the dissociation of adsorbed HI into adsorbed H and I on Mo(110) with 1.8 preadsorbed CH2CHCHCH2 per nm² (surface cell area 1.12 nm²) was studied in harmonic transition-state theory on r2SCAN+rVV10//rev-vdW-DF2 (remark: the same calculation in rev-vdW-DF2 missed its lab check on clean surfaces' barriers; the layer has a lower arrangement that the search missed; the saddle is mainly another motion than the bond's breaking), where its lg(k_fwd/s⁻¹) at 200 °C equals 10.9, its lg(k_fwd/s⁻¹) at 300 °C equals 11.1, its lg(k_fwd/s⁻¹) at 400 °C equals 11.3 and its log10(k_rev/s⁻¹) at 300 °C, per site at unit coverages equals -14.1.